hybrid DFT (HSE06) gives PdAuZrMg (space group No. 216) a formation energy of -0.70 eV/atom. DFT (r2SCAN) gives Zn₂Ni₃W (space group No. 123) a formation energy of -0.15 eV/atom. MACE-MPA-0 (machine-learned potential) gives MnTaGaC (space group P-3m1) a formation energy of -0.34 eV/atom. N12 gives SnPb3Se2Te2 (space group R3m) (remark: doubtful: it includes the strain energy of another functional's geometry) a formation energy of -0.37 eV/atom. r²SCAN+rVV10 predicts that InZnSc (space group No. 216) has a formation energy of -0.42 eV/atom. r²SCAN+D3(BJ)-ATM predicts that Bi₂O₂S (bismuth oxysulfide) (space group No. 58) has a formation energy of -1.11 eV/atom. AM05 gives Au₄CaP₂ (space group No. 166) a formation energy of -0.25 eV/atom. DFT (LDA) predicts that Sn₂Co₃Ge₂ (space group No. 71) (remark: doubtful: it includes the strain energy of another functional's geometry) has a formation energy of -0.06 eV/atom. DFT (r2SCAN) predicts that VMoP2 (space group Pmm2) (3 + 3 superlattice) has a formation energy of -0.80 eV/atom. DFT-PBEsol gives CuAuMg₄ (space group No. 97) a formation energy of -0.28 eV/atom. PET-MAD-S 1.6+D3(BJ) (machine-learned potential) gives LaHBr₂ (space group No. 160) a formation energy of -1.98 eV/atom. DFT-PBEsol predicts that Mg2B (space group P-3m1) has a formation energy of -0.05 eV/atom. hybrid DFT (HSE06) gives CoFeTa₄ (space group No. 97) a formation energy of 0.14 eV/atom. optB88-vdW predicts that Ta3InB (space group Pm-3m) has a formation energy of 0.05 eV/atom. hybrid DFT (HSE06) predicts that BiInY₆C₂ (space group No. 225) has a formation energy of -0.73 eV/atom. hybrid DFT (HSE06) gives Sn₅S₂SeTe₂ (space group No. 12) a formation energy of -0.30 eV/atom. optB88-vdW predicts that WHf3Te8 (space group P-6m2) has a formation energy of -0.60 eV/atom. PET-OMat-S (machine-learned potential) gives AuCu2Sn (space group P3m1) a formation energy of 0.18 eV/atom. DFT-PBEsol gives Cu₂CdBaO₄ (space group No. 65) a formation energy of -1.12 eV/atom. hybrid DFT (HSE06) gives Cu₃PTe₄ (space group No. 215) a formation energy of -0.07 eV/atom. DFT (r2SCAN) gives Al₄HgAs₄S (space group No. 160) a formation energy of -0.59 eV/atom. hybrid DFT (HSE06) gives W₂TiC₂ (space group No. 71) a formation energy of -0.36 eV/atom. MACE-MPA-0 (machine-learned potential) predicts that Ag₂SrSiSSe₃ (space group No. 1) has a formation energy of -0.77 eV/atom. hybrid DFT (HSE06) predicts that PdYAs (space group No. 187) (remark: doubtful: it includes the strain energy of another functional's geometry) has a formation energy of -1.40 eV/atom. PET-MAD-S 1.6 (machine-learned potential) gives WC-type niobium nitride a formation energy of -1.37 eV/atom. As measured, NbN (phase not stated) has a formation enthalpy of -236.4 kJ/mol (298.15 K). RPA@r²SCAN predicts that Al₂Ba₂Se₅ (space group No. 164) has a formation energy of -1.50 eV/atom. DFT (r2SCAN) gives PtY₂Te (space group No. 160) a formation energy of -1.45 eV/atom. r²SCAN+SOC predicts that InZn₃Ba (space group No. 107) has a formation energy of -0.28 eV/atom. DFT (r2SCAN) predicts that Cu₄Na₂K₂Te₃Se (space group No. 8) has a formation energy of -0.67 eV/atom. DFT-PBEsol predicts that AuLuO₂ (space group No. 194) has a formation energy of -2.22 eV/atom. LAK predicts that Rb2PdF2Cl2 (space group Pmm2) (remark: doubtful: it includes the strain energy of another functional's geometry) has a formation energy of -2.12 eV/atom. DFT-PBEsol gives PdRuSi₂ (space group No. 123) a formation energy of -0.48 eV/atom.